Crystal; Case; Functional; Remark; Result
dried amorphous SiO2, with strained, exposed Si and 1.4 free OH per nm²; Hf atom (bonded to 4 I, and to O of the surface) of intact adsorbed HfI4, coverage 0.69 per nm²; r2SCAN+rVV10; "one small patch, and a learned potential made the glass; the surface is metastable, as it has a lower form; at best metastable, as a reacted form is lower"; "shortest bond length Hf-I 2.67 Å; longest bond length Hf-I 2.76 Å; bond length Hf-O (to the surface) 2.27 Å; height above the adsorbate-free surface's top heavy atom 0.9 Å"
Si(100)-(2×1) with two H atoms per dimer, one at each end; "Hf atom (in HfI3; bonded to 3 I, and to Si of the surface) of the adsorbed product of the step Si-H* + HfI4 → Si-HfI3* + HI, surface coverage 0.85 nm⁻²"; r2SCAN+rVV10; the product may have lower forms; "shortest bond length Hf-I 2.66 Å; longest bond length Hf-I 2.67 Å; bond length Hf-Si (to the surface) 2.65 Å; height above the adsorbate-free surface's top heavy atom 2.7 Å"
hydroxylated α-Al2O3(0001) slab carrying 15.3 bridging OH groups per square nanometer of surface; Hf atom (bonded to 4 I, and to 3 O of the surface) of intact adsorbed HfI4, surface coverage 0.73 nm⁻²; r2SCAN+rVV10; -; "shortest bond length Hf-I 2.86 Å; longest bond length Hf-I 2.96 Å; shortest bond length Hf-O (to the surface) 2.21 Å; longest bond length Hf-O (to the surface) 2.28 Å; height above the adsorbate-free surface's top heavy atom 1.7 Å"
(111) surface of iridium with 25% of its fcc hollows occupied by oxygen in a 2×2 superstructure; "Hf atom (in HfI3; bonded to 3 I, and to 2 O and 2 Ir of the surface) of reacted HfI4 (split into HfI3 (on Ir and O) and I (on Ir)), surface coverage 0.98 nm⁻²"; r2SCAN+rVV10; other products may be lower; "shortest bond length Hf-I 2.75 Å; longest bond length Hf-I 2.99 Å; shortest bond length Hf-O (to the surface) 1.89 Å; longest bond length Hf-O (to the surface) 2.18 Å; shortest bond length Hf-Ir (to the surface) 2.75 Å; longest bond length Hf-Ir (to the surface) 3.50 Å"
a-Si3N4 with 4.3 NH2 sites and 4.3 NH sites per nm² of surface; "Hf atom (in HfI3; bonded to 3 I, and to 3 N of the surface) of reacted HfI4 (split into HfI3 (on N) and I (on Si)), surface coverage 0.86 nm⁻²"; r2SCAN+rVV10; "one small patch, and a learned potential made the glass; the surface is metastable, as it has a lower form; other products may be lower"; "shortest bond length Hf-I 2.81 Å; longest bond length Hf-I 2.92 Å; shortest bond length Hf-N (to the surface) 2.06 Å; longest bond length Hf-N (to the surface) 2.47 Å; height above the adsorbate-free surface's top heavy atom 0.5 Å"